First-principles data

At the r2SCAN+rVV10 level, Re(0001) on TaN(001) (rock salt structure) shows a contact angle of 80.5 degrees and a spacing of 2.25 Å.